Calculated properties

Compound  Theory  Volume [Å^3/atom]
211 MAX phase vanadium aluminium carbide  r²SCAN  12